Calculated properties

## Cs₃ReO₄ (I4̄2m, No. 121)
PBEsol results
hole conductivity effective mass (directional harmonic mean): 2.665 m0
G_Hill: 11.07 GPa
polycrystalline Young's modulus (Hill): 29.41 GPa
elastic modulus C11: 63.82 GPa
elastic modulus C12: 25.87 GPa

## GaBr₂I (C2/m, No. 12)
r2SCAN results
remark: doubtful
hole conductivity effective mass (directional harmonic mean): 2.735 m0

## KCdF₂Br (P4/mmm, No. 123)
LDA results
hole conductivity effective mass (directional harmonic mean): 0.591 m0

## Al₃Ga₂P₃Se₃ (Pmm2, No. 25)
SCAN+rVV10 results
hole conductivity effective mass (directional harmonic mean): 0.782 m0
Ga₅P₃Se₃–Al₅P₃Se₃ mixing energy (Pmm2 endmembers as reference): -7.759 meV atom⁻¹

## magnesium fluosilicate (R3̄, No. 148)
HSE03 results
remark: doubtful
hole conductivity effective mass (directional harmonic mean): 3.983 m0

## CsCuTe (P6₃/mmc, No. 194)
BEEF-vdW results
hole conductivity effective mass (directional harmonic mean): 0.172 m0
G_Hill: 15.20 GPa
polycrystalline Young's modulus (Hill): 37.55 GPa
elastic modulus C11: 55.67 GPa
elastic modulus C12: 19.34 GPa

## Cd₅SSe₄ (I4̄, No. 82)
HISS results
hole conductivity effective mass (directional harmonic mean): 0.307 m0
highest Gamma-point phonon wavenumber of the calculated cell: 270.6 cm^-1

## KPbSb (P63mc)
AM05 results
hole conductivity effective mass (directional harmonic mean): 0.312 m0

## Al₃PAsSb (P3m1, No. 156)
LDA results
hole conductivity effective mass (directional harmonic mean): 0.250 m0
G_Hill: 38.14 GPa
polycrystalline Young's modulus (Hill): 97.10 GPa
elastic modulus C11: 128.6 GPa
elastic modulus C12: 44.81 GPa

## KLaCs2I6 (R3)
r2SCAN results
remark: doubtful
hole conductivity effective mass (directional harmonic mean): 3.774 m0

## Na₂TlInBr₄ (P2/m, No. 10)
r2SCAN results
hole conductivity effective mass (directional harmonic mean): 0.843 m0

## LiLuS₂ (R3̄m, No. 166)
mTASK results
hole conductivity effective mass (directional harmonic mean): 0.897 m0

## BaSrTe₂ (R3m, No. 160)
r2SCAN results
hole conductivity effective mass (directional harmonic mean): 0.409 m0
relative energy vs. the P4/mmm polymorph: 47.97 meV atom⁻¹

## K₂CaCl₄ (C2/m, No. 12)
r2SCAN results
remark: doubtful
hole conductivity effective mass (directional harmonic mean): 1.885 m0

## Zn2GeSiN4 (I-4)
PBEsol+U results
remark: doubtful
hole conductivity effective mass (directional harmonic mean): 1.310 m0

## BaNiZnCl₆ (P312, No. 149)
TASK results
remark: doubtful
hole conductivity effective mass (directional harmonic mean): 7.424 m0